Computed values

water-solvated [NbO(H2PO4)2(OH)(H2O)2] complex, distorted octahedral, singlet, ligand bound by 2 phosphoryl O, protonated at phosphoryl O ×4; ligand, in any protonation state: phosphate / ωB97M-V/SMD//B3LYP-D4 with no outer waters / IAO-derived charge on the niobium atom 1.84 e / mean intrinsic atomic orbital (IAO) charge per H2PO4 ligand -0.57 e / average H2O ligand charge (IAO) 0.14 e / hydroxo ligand charge q(OH) from IAO population analysis -0.36 e / oxo ligand charge (IAO) -0.63 e / most positive IAO partial charge among the hydrogen atoms 0.453 e